compound; system; functional; remark; result
wurtzite AlN co-doped with Ca (4.17% of cation sites) and Si (4.17% of cation sites); 0 GPa, one Al44Ca2Si2N48 quasirandom supercell, spatially uniform +P to −P switching through P6_3/mmc; r2SCAN+rVV10; -; "volume per cation site (at the transition state) 19.93 Å³; c/a ratio (at the transition state) 1.293; calculated band gap (at the transition state) 3.56 eV"
orthorhombic Pbca (antipolar) ZrO2 doped with La at a 6.25% cation-site fraction and O-deficient through 1.56% compensating and 1.56% uncompensated O-site vacancies; unstressed, disorder represented by a single Zr30La2O62 quasirandom cell; r2SCAN+rVV10; -; volume per cation site 34.19 Å³
polar o-phase of HfO2 (Pca2₁); (011) film, 0% biaxial strain, lowest-barrier unconstrained switching path found, 32 f.u.; r2SCAN+rVV10; -; "volume per cation site (at the transition state) 33.59 Å³; calculated band gap (at the transition state) 5.01 eV"
polar orthorhombic (Pca21) HfO2 with Zr on 50% of the cation sites, with the dopants filling adjacent cation planes in turn, normal to the polar phase's a axis; stress-free, Hf16Zr16O64 cell; r2SCAN+rVV10; -; "volume per cation site 33.49 Å³; mean polar displacement of the anions from their fluorite sites 0.288 Å"
Ce:ZrO2 in the antipolar Pbca phase, 12.5 cation% Ce; unstressed, disorder represented by a single Zr28Ce4O64 quasirandom cell; r2SCAN+rVV10; -; volume per cation site 34.60 Å³
wurtzite AlN co-doped with Zn (4.17% of cation sites) and V (2.08% of cation sites); 0 GPa, one Al45Zn2VN48 quasirandom supercell, spatially uniform +P to −P switching through P6_3/mmc; r2SCAN+rVV10; -; "volume per cation site (at the transition state) 19.74 Å³; c/a ratio (at the transition state) 1.303; calculated band gap (at the transition state) 0.80 eV"
vacancy-compensated Sr-doped Hf0.5Zr0.5O2 (monoclinic, P21/c) with 6.25% Sr on cation sites and 3.12% vacancies on O sites; εxx = εyy = +2% referred to the polar phase's (111) plane, this phase's own lowest-energy orientation, one SQS realization, Hf15Zr15Sr2O62; r2SCAN+rVV10; -; "volume per cation site 34.08 Å³; mean in-plane stress (positive if tensile) -1.8 GPa"
Pca2₁ ZrO2 with 3.12% Be on cation sites, compensated by vacancies on 1.56% of O sites; stress-free, one Zr31BeO63 SQS, homogeneous ferroelectric reversal along the tetragonal-mediated path; r2SCAN+rVV10; -; "volume per cation site (at the transition state) 33.97 Å³; calculated band gap (at the transition state) 4.40 eV"
w-Al0.75Sc0.25N:La with La at 8.33% of cation sites; (0001) thin film under +1% biaxial strain, one quasirandom Al32Sc12La4N48 supercell; r2SCAN+rVV10; -; "volume per cation site 24.13 Å³; c/a ratio 1.516; mean internal parameter u 0.3980; mean in-plane stress (positive if tensile) 2.8 GPa"
w-AlN:Nd with Nd at 16.7% of cation sites; 0 GPa, one Al40Nd8N48 quasirandom supercell, lowest of the unconstrained ferroelectric switching paths found, 48 formula units; r2SCAN+rVV10; "the saddle is unconfirmed; 4f levels left out"; "volume per cation site (at the transition state) 24.15 Å³; c/a ratio (at the transition state) 1.639; calculated band gap (at the transition state) 3.02 eV"
Pca2₁ Hf0.5Zr0.5O2 with 6.25% Si on the cation sites; εxx = εyy = 0% referred to the polar phase's (111) plane, this phase's own lowest-energy orientation, one SQS realization, Hf15Zr15Si2O64; r2SCAN+rVV10; -; "volume per cation site 33.43 Å³; mean in-plane stress (positive if tensile) -0.7 GPa"
Pca2₁ Hf0.5Zr0.5O2 with 6.25% Lu on cation sites, compensated by vacancies on 1.56% of O sites; unstressed, disorder represented by a single Hf15Zr15Lu2O63 quasirandom cell; r2SCAN+rVV10; -; "volume per cation site 33.74 Å³; mean polar displacement of the anions from their fluorite sites 0.273 Å"
Pca2₁ HfO2 with 6.25% Ti on the cation sites; εxx = εyy = +3% referred to the polar phase's (111) plane, this phase's own lowest-energy orientation, one SQS realization, Hf30Ti2O64; r2SCAN+rVV10; -; "volume per cation site 34.05 Å³; mean in-plane stress (positive if tensile) 7.4 GPa"
wurtzite Al0.67Sc0.33N with La on 8.33% of the cation sites; (0001) film at +1% biaxial strain, one quasi-random Al28Sc16La4N48 cell, uniform polarization reversal through the layered hexagonal structure; r2SCAN+rVV10; -; "volume per cation site (at the transition state) 22.70 Å³; c/a ratio (at the transition state) 1.379; calculated band gap (at the transition state) 1.47 eV"
wurtzite GaN with Sc on 25% of the cation sites; stress-free, one quasi-random Ga36Sc12N48 cell; r2SCAN+rVV10; -; "volume per cation site 24.00 Å³; c/a ratio 1.589; mean internal parameter u 0.3835"
P42/nmc-phase ZrO2 whose cation sites are 6.25% Ca and whose O sites are 3.12% vacant, the vacancies compensating the dopant; εxx = εyy = +2% referred to the polar phase's (111) plane, this phase's own lowest-energy orientation, one SQS realization, Zr30Ca2O62; r2SCAN+rVV10; the tetragonal cell is distorted, and is tetragonal only on average; "volume per cation site 34.37 Å³; mean in-plane stress (positive if tensile) 3.4 GPa"
tetragonal P42/nmc Hf0.5Zr0.5O2 with Ti substituting 6.25% of the cations; εxx = εyy = +1% referred to the polar phase's (001) plane, this phase's own lowest-energy orientation, one SQS realization, Hf15Zr15Ti2O64; r2SCAN+rVV10; the tetragonal cell is distorted, and is tetragonal only on average; "volume per cation site 33.84 Å³; mean in-plane stress (positive if tensile) 1.4 GPa"
w-ZnO:Mg with Mg at 50% of cation sites; (0001) layer under equibiaxial strain of -3%, one Zn24Mg24O48 special quasi-random cell, domain-wall-free polarity inversion through the h-BN-like layered structure; r2SCAN+rVV10; -; "volume per cation site (at the transition state) 21.73 Å³; c/a ratio (at the transition state) 1.606; calculated band gap (at the transition state) 2.37 eV"
polar o-phase of ZrO2 (Pca2₁); coherent with the (001) plane of the polar phase at 0% biaxial strain, in its own most stable orientation; r2SCAN+rVV10; -; "volume per cation site 33.90 Å³; mean in-plane stress (positive if tensile) 0.0 GPa"
HfO2 in the polar orthorhombic phase (space group Pca2_1, No. 29) with uncompensated V_O on 3.12% of O sites; (111) film, ε_biaxial = +2%, Hf32O62 per cell; r2SCAN+rVV10; -; "volume per cation site 33.74 Å³; mean polar displacement of the anions from their fluorite sites 0.281 Å; mean in-plane stress (positive if tensile) 6.8 GPa"
Pca2₁ Hf0.5Zr0.5O2 with 12.5% Er on cation sites, compensated by vacancies on 3.12% of O sites; no applied stress, Hf14Zr14Er4O62 quasirandom supercell (one configuration), homogeneous reversal via polar-spacer layer interchange; r2SCAN+rVV10; 4f levels left out; "volume per cation site (at the transition state) 34.20 Å³; calculated band gap (at the transition state) 4.13 eV"
ZrO2 (polar orthorhombic, Pca2_1) co-doped with Gd on 3.12% and Ga on 3.12% of cation sites, with charge-compensating vacancies on 1.56% of the O sublattice; no applied stress, Zr30GdGaO63 quasirandom supercell (one configuration), homogeneous reversal via polar-spacer layer interchange; r2SCAN+rVV10; 4f levels left out; "volume per cation site (at the transition state) 34.10 Å³; calculated band gap (at the transition state) 4.16 eV"
zinc blende GaN with Mg on 12.5% of the cation sites and compensating vacancies on 4.17% of the N sites; stress-free, one quasi-random Ga42Mg6N46 cell; r2SCAN+rVV10; -; volume per cation site 23.29 Å³
lutetium-doped GaN, hexagonal BN-like polymorph with planarity enforced, 8.33% cation-site doping; in-plane lattice fixed to that of wurtzite (0001) at -1% biaxial strain, one Ga44Lu4N48 special quasirandom structure; r2SCAN+rVV10; -; "volume per cation site 22.97 Å³; c/a ratio 1.636; mean in-plane stress (positive if tensile) -22.2 GPa"
w-AlN:Yb with Yb at 33.3% of cation sites; 0 GPa, one Al32Yb16N48 quasirandom supercell, lowest of the unconstrained ferroelectric switching paths found, 48 formula units; r2SCAN+rVV10; 4f levels left out; "volume per cation site (at the transition state) 24.80 Å³; c/a ratio (at the transition state) 1.543; calculated band gap (at the transition state) 3.23 eV"
tetragonal P42/nmc HfO2 with Ce substituting 6.25% of the cations; εxx = εyy = +1% referred to the polar phase's (111) plane, this phase's own lowest-energy orientation, one SQS realization, Hf30Ce2O64; r2SCAN+rVV10; "the tetragonal cell is distorted, and is tetragonal only on average; the atoms moved further after the cell was relaxed, which leaves some stress"; "volume per cation site 33.82 Å³; mean in-plane stress (positive if tensile) 0.4 GPa"
Pca2₁ ZrO2 with 3.12% Te on the cation sites; unstressed, disorder represented by a single Zr31TeO64 quasirandom cell; r2SCAN+rVV10; -; "volume per cation site 34.05 Å³; mean polar displacement of the anions from their fluorite sites 0.284 Å"
6.25 cat% Y-doped polar orthorhombic ZrO2 (Pca21) with charge-compensating vacancies on 1.56% of the oxygen sites and dopants sequentially filling neighboring cation layers perpendicular to the c axis; polar–spacer layer exchange pathway, uniform ferroelectric switching in a Zr30Y2O63 supercell at zero stress; r2SCAN+rVV10; -; "volume per cation site (at the transition state) 34.30 Å³; calculated band gap (at the transition state) 4.18 eV"
La/Y co-doped Hf0.5Zr0.5O2 (3.12/3.12 cat.%, antipolar o-phase, Pbca) with 1.56% of its O sites vacant for charge balance; unstressed, disorder represented by a single Hf15Zr15LaYO63 quasirandom cell; r2SCAN+rVV10; -; volume per cation site 33.73 Å³
vacancy-compensated Al-doped Hf0.5Zr0.5O2 (monoclinic, P21/c) with 6.25% Al on cation sites and 1.56% vacancies on O sites; εxx = εyy = +1% referred to the polar phase's (001) plane, this phase's own lowest-energy orientation, one SQS realization, Hf15Zr15Al2O63; r2SCAN+rVV10; -; "volume per cation site 34.12 Å³; mean in-plane stress (positive if tensile) -3.5 GPa"
wurtzite-type AlN doped with titanium on 4.17% of the cation sites and carbon on 4.17% of the anion sites; unstressed, disorder represented by a single Al46Ti2C2N46 quasirandom cell; r2SCAN+rVV10; -; "volume per cation site 20.99 Å³; c/a ratio 1.592; mean internal parameter u 0.3828"
wurtzite Al0.75Sc0.25N with Lu on 4.17% of the cation sites; stress-free, one quasi-random Al34Sc12Lu2N48 cell, lowest unconstrained path found for polarization reversal in 48 formula units; r2SCAN+rVV10; -; "volume per cation site (at the transition state) 23.18 Å³; c/a ratio (at the transition state) 1.542; calculated band gap (at the transition state) 3.16 eV"